Computed values

| Compound | Symmetry | Case | Functional | Remark | E_surf [J/m2] |
|---|---|---|---|---|---|
| Ni6GeP2 | P-62m | (10-11) surface plane, no spin | r2SCAN | perhaps lowered by a distortion | 1.42 |
| vanadium molybdenum silicide (VMo2Si6) | Immm | (301) surface plane | r2SCAN | - | 2.34 |